[r2SCAN+rVV10] amorphous Y2O3 network, reaction Y-O + NH3 → Y-NH2 + H-O of one molecule with one Y-O bond, at one 2.33 Å bond picked for a low product, with the attacked Y bonded to 7 O, and the leaving O to 4 Y at angles of 103°, 132° and 139° to the bond, with the molecule beside it, before it reacts (remark: a learned potential made the glass; other bonds change too): distance between the attacked Y and the leaving O = 4.12 Å, r(Y_attacked–N_molecule) = 2.80 Å, distance between the attacking molecule's nitrogen and the transferring hydrogen = 1.03 Å, d(O_leaving–H_transferred) = 1.92 Å